First-principles data

compound  space group  system  method  IP [eV]
Al<sub>2</sub>Ga<sub>3</sub>As<sub>5</sub>  Cm, #8  (010) surface plane, t<sub>film</sub> = 6.0 Å  HSE06@PBE  5.5